ScCu2N2I in P-6m2 by DFT-LDA => DOS within ~0.4 eV of EF 0.742 states/eV per atom
ScBi₂AlO₆ (scandium bismuth aluminum oxide) in R3, neutral O vacancy (VO) (next to 1 Al), simulation box of 30 atoms by RPBE (remark: doubtful) => computed largest energy gap near the Fermi level 1.143 eV
InSb (indium monoantimonide), slab cut parallel to the (110) plane, t ≈ 9 Å, outermost Sb atoms replaced with As by HSE06 hybrid DFT => VBM depth below vacuum 5.10 eV
SnSiGe2 in P3m1 by rev-vdW-DF2 => DOS within ~0.4 eV of EF 0.106 states/eV per atom
hcp Zn in P63/mmc, Ni substituting for Zn, 1 in 36 by r2SCAN meta-GGA (remark: doubtful: the k-mesh, or the interpolation on it, may be too coarse) => relative change in volume per atom -5.140 %
NbWGeSi₃ in Amm2 by DFT (PBEsol) => E_form -0.42 eV/atom
zinc blende gallium bismide in F4̄3m, (110) surface plane, slab thickness = 9.0 Å by MACE-MPA-0 (machine-learned potential) => surface energy 0.29 J m-2
Sc₂O₂Se in I4/mmm, Se-site Cl (ClSe), 1-in-5 replacement by WC (remark: doubtful: it includes the strain energy of another functional's geometry) => substitution energy E_sub -0.23 eV
ordered Mg₀.₂₅Hg₀.₅Zn₀.₂₅S in Pmm2 by MACE-MPA-0+D3(BJ) (machine-learned potential) => VRH shear modulus G 16.30 GPa, aggregate Young's modulus Y (VRH) 44.89 GPa, Poisson's ratio (Voigt–Reuss–Hill average) 0.377
MnCoFe4O8 in F-43m by PBE+U => computed E_gap 0.46 eV
ordered Hf₀.₅Zr₀.₅SSe in Cm by PBE+D3(BJ) => lattice parameter a 13.41 Å, b lattice parameter 3.674 Å, unit-cell edge length c 6.356 Å, theoretical density 5.924 g/cm^3, mean nearest-neighbour distance 2.581 Å, β (conventional cell) 118.3 deg
TaMo₂B₆ (tantalum molybdenum boride) in P6/mmm, neutral B vacancy (VB) (site 2 of 2), 36-atom supercell, referenced to the pure elements by MACE-MPA-0 (machine-learned potential) => formation energy -0.19 eV
InGa5As6 in Pmm2, neutral As interstitial, 24-atom cell by DFT (PBEsol) => largest host-atom relaxation distance 1.325 Å
TaW₂MoS₈ (tantalum tungsten molybdenum sulfide) in Pmm2, W-site Nb (NbW) (site 1 of 2), 25% Nb doping by revPBE => DOS within ~0.4 eV of EF 0.320 states/eV per atom
ordered WZrS₃Te₀.₅Se₀.₅, freestanding sheet by DFT (PBE) (remark: doubtful: it includes the strain energy of another functional's geometry) => alloy formation energy referenced to the corresponding WZrS₃Se and WZrS₃Te sheets -1.466 meV/atom
ordered In₀.₅Ga₀.₅AlO₃ in R3 by GW (G0W0@PBE) => computed E_gap 4.99 eV